Simulation summary

Crystal	System	Method	Remark	Defect formation energy, q = +2 [eV]
O-O dimer formed by self-trapped holes (peroxide, defect charge +2) in a-In₂O₃	on atoms up to a few Å from an O site at the VB top, whose original bonds to In measured 2.06, 2.12 and 2.35 Å, Fermi level at the CB bottom, compared with the defect-free film	HSE06	a learned potential made the glass; not checked against measurements, and a related check on crystals missed; one site in one model	1.48